Calculated properties

Q: What does GGA-PBE give for ordered CdSe0.5S0.5 (P-4m2, #115)?
A: The computed Eg is 0.82 eV.

Q: What does r2SCAN meta-GGA give for As_Te in ordered LiCuSe0.5Te0.5 (P4mm, #99) (1 of 4 replaced)?
A: The a-axis lattice constant is 3.980 angstrom, the c-axis length is 6.442 angstrom, the avg. dopant–NN distance (9 neighbors) is 2.613 angstrom and the relative change in volume per atom is -2.783 %.

Q: What does PET-OMAD-S (machine-learned potential) give for As_Si (site 6 of 8) in Ge3Si4 (Imm2, #44) (1 of 16 replaced)?
A: The substitution energy E_sub is 0.49 eV.

Task: estimate the GGA-PBE result for Ga_Sb[0] (next to 6 Li and 5 Zn) in GaZn2Li2Sb (Pm, #6) (36-atom simulation cell).
Answer: DOS within ~0.4 eV of EF 0.241 states/eV per atom

Q: What does GGA-PBEsol give for a (100)-oriented surface of CuYAs2 (P4/nmm, #129) (7.7-Å-thick slab)?
A: The work function Φ is 4.03 eV.

Q: What does r2SCAN+D3(BJ) give for V_S[0] (site 2 of 6) in ordered Sb2S1.5Se1.5 (Pm, #6) (40-atom simulation cell)?
A: The average outward displacement of the defect's nearest neighbors is -0.204 angstrom and the max. displacement of host atoms is 0.648 angstrom.

Task: estimate the r2SCAN+rVV10 result for W4S3Se2Te3 (Pm).
Answer: a-axis lattice constant 5.975 angstrom, unit cell dimension b 3.307 angstrom, c-axis length 14.01 angstrom and conventional unit cell angle β 91.20 °

Task: estimate the GGA-PBEsol result for a (11-20)-oriented surface of PtSeTe (P3m1, #156) (5.9-Å-thick slab).
Answer: work function Φ 5.12 eV

Task: estimate the GGA-PBEsol result for a neutral In-on-Sb antisite in zinc-blende InSb (F-43m) (32-atom cell, Sb-rich).
Answer: E_f 1.59 eV

Task: estimate the HSE06@PBE result for a (100)-oriented surface of theta-alumina (17.2-Å-thick slab).
Answer: computed Eg 6.18 eV
When bulk Al2O3 (θ, C2/m) is measured, the band gap is 7.4 eV.

Task: estimate the GGA-PBEsol result for ordered Cd0.5Mg0.5Al0.5Ga1.5O4 (R3m, #160).
Answer: energy relative to the composition-weighted average of CdMgGa4O8 and CdMgAl4O8 in their F-43m forms 3.664 meV/atom

Q: What does DFT-LDA give for a (111)-oriented surface of antifluorite sodium telluride (4.1-Å-thick slab)?
A: The E_surf is 0.25 J m⁻².

Q: What does r2SCAN meta-GGA give for a (100)-oriented surface of ordered Mg0.5Zn0.5O (Cmmm, #65) (15.5-Å-thick slab)?
A: The E_surf is 3.19 J m⁻².

Task: estimate the GGA-PBEsol result for a (001)-oriented surface of Co5Fe (P2/m, #10) (6.0-Å-thick slab).
Answer: DOS within ~0.2 eV of EF 1.028 states/eV per atom, spin polarization P close to the Fermi level -71.32 % and max. atomic spin moment ms 2.520 μ_B

Task: estimate the HSE06@PBE result for SnPbI6 (R3, #146).
Answer: computed Eg 1.32 eV

Task: estimate the PET-OMat-S+D3(BJ) (machine-learned potential) result for In2PSb (P3m1).
Answer: bulk modulus B0 49 GPa

Task: estimate the r2SCAN meta-GGA result for a (100) slab of GaMnNi2 (approximately 8 Å in thickness, {110}-oriented in the parent tetragonal frame, tungsten in place of the outermost manganese).
Answer: work function Φ 4.78 eV

Task: estimate the WC result for a (11-20)-oriented surface of Al2CTe (R3m, #160) (7.2-Å-thick slab) (remark: doubtful: it includes the strain energy of another functional's geometry).
Answer: E_surf 0.63 J m⁻²

Task: estimate the GGA-PBEsol result for the (100) surface of tetragonal SrTiO3 (I4/mcm) (5.5 Å film).
Answer: E_surf 0.98 J m⁻²

Task: estimate the GGA-PBE result for a (11-20)-oriented surface of ordered KCl0.5Br0.5 (R-3m, #166) (9.0-Å-thick slab).
Answer: ionisation energy 5.65 eV

Q: What does PBE0@PBE give for a (110)-oriented surface of ordered PbS0.5Se0.5 (P4/mmm, #123) (6.0-Å-thick slab)?
A: The electron affinity χ is 2.43 eV.

Task: estimate the PET-OMat-S+D3(BJ) (machine-learned potential) result for a (10-10)-oriented surface of Cd6Te5Se (P31m, #157) (6.9-Å-thick slab).
Answer: E_surf 0.35 J m⁻²

Q: What does rev-vdW-DF2 give for orthorhombic PdS2 (Pbca)?
A: The DOS within ~0.4 eV of EF is 0.180 states/eV per atom.

Task: estimate the GGA-PBEsol result for CuNiSi (F-43m, #216).
Answer: c44 20.14 GPa, νH 0.441, longitudinal wave speed cL in a polycrystal 5.375 km s⁻¹, aggregate shear-wave velocity VS 1.745 km s⁻¹ and Debye temperature from elastic wave velocities 252.1 K

Task: estimate the GGA-PBE result for N substituting for O (next to 1 Ga and 3 Mg) in AlGaMgO4 (R3m) (6.25% N).
Answer: M_tot per cell 0.999 μ_B and max. atomic spin moment ms 0.515 μ_B

Task: estimate the MACE-MPA-0 (machine-learned potential) result for a (11-20)-oriented surface of MoHfN2 (P-6m2, #187) (3.6-Å-thick slab).
Answer: E_surf 1.43 J m⁻²

Q: What does RPBE give for As substituting for Si (site 2 of 3) in CSi7 (R3) (1 in 28)?
A: The DOS within ~0.4 eV of EF is 0.208 states/eV per atom.

Task: estimate the GGA-PBE result for HfTeHF (Pmmm).
Answer: DOS within ~0.4 eV of EF 0.194 states/eV per atom and energy relative to the composition-weighted average of HfTeF2 and HfTeH2 in their P4/mmm forms -11.11 meV/atom

Task: estimate the rev-vdW-DF2 result for V_Nb[0] (site 2 of 2) in ordered NbW0.5Mo0.5Se4 (Pmm2, #25) (supercell size: 24 atoms, reference: pure elements).
Answer: E_f 4.09 eV

Task: estimate the GGA-PBEsol result for a (001)-oriented surface of Sb2O3 (antimony trioxide) (Pccn, #56) (5.4-Å-thick slab).
Answer: computed direct band gap 0.634 eV
Measurements on bulk Sb2O3 (orthorhombic, Pccn) find an optical gap of 3.3 eV.

Q: What does r2SCAN meta-GGA give for a (100)-oriented surface of MoTiSi2 (Pmn2_1, #31) (5.9-Å-thick slab)?
A: The work function Φ is 4.46 eV.

Q: What does r2SCAN meta-GGA give for the (010) surface of Fe2CoPt (Immm) (6.4 Å film)?
A: The work function Φ is 4.89 eV.